DFT results

DFT (r2SCAN) predicts that AgAuBi2O4 (space group #12) has an electron effective mass m* of 0.36 m_e. DFT (PBEsol) gives Zn2AlBiO6 (space group #146) (biaxial ε_∥ = -2%, (11-20) plane) (remark: doubtful) a static dielectric constant of 15.9.